| Crystal | Symmetry | Functional | Result |
|---|---|---|---|
| CaSn4Se5 | R-3m | HSE06 | lattice parameter a 4.248 Å; cell length c 52.29 Å; crystal density 5.546 g/cm³; average nearest-neighbor distance 3.001 Å; distance from calcium to the closest atom in its first coordination shell 2.986 Å; longest Ca–X distance (X = first-shell neighbor) 2.986 Å |
| BaSnCuSe₃ | P2₁/m | r²SCAN | lattice parameter a 8.910 Å; unit cell dimension b 4.193 Å; cell length c 9.076 Å; crystal density 5.666 g/cm³; average nearest-neighbor distance 2.716 Å; lattice angle β of the conventional cell 105.8 degrees |